Within r2SCAN meta-GGA, KIr2B2H (I4mm) is found to have a ρ of 8.28 g/cc, a cohesive energy Ec of 5.35 eV atom⁻¹ and a density of states at the Fermi energy of 0.09 per eV per atom.
LiBiWO6 (P312) was studied in r²SCAN+rVV10, where its ρ equals 8.32 g/cc, its energy relative to competing phases equals 159 meV atom⁻¹ and its cohesive energy Ec equals 5.04 eV atom⁻¹.
PbKOF (P4/nmm, #129) was studied in HSE06+D3, where its calculated Eg^dir equals 4.13 eV, its ρ equals 5.38 g/cc and its energy relative to competing phases equals 106 meV atom⁻¹.
Within vdW-DF-cx, SnHfO3 (R-3, #148) is found to have a formation energy of -2.6 eV atom⁻¹.
AlRbF4 (P4/mbm, #127) was studied in r2SCAN meta-GGA, where its calculated VBM–CBM gap equals 8.2 eV.
Ta2AlLi7O10 (P-1, #2) was studied in G0W0@r²SCAN, where its lowest direct QP gap from one-shot GW starting from r2SCAN equals 7.11 eV and its G₀W₀/r²SCAN gap difference Eg(direct) − Eg(fundamental) equals 0.05 eV.
Within r2SCAN meta-GGA, double perovskite TiMgNd2O6 is found to have a ρ of 6.36 g/cc and an energy relative to competing phases of -26 meV atom⁻¹.
Within GGA-PBE, the (211) surface of Zr2Ir (I4/mcm) is found to have a work function of 4.0 eV.